First-principles data

- Ba2Nb5O9 (space group No. 123): r²SCAN solar absorptance αs (flat surface) 62 %, visible light transmittance of a film 200 nm thick 0.0 %, ωp,mid/ωp,max (principal values) 1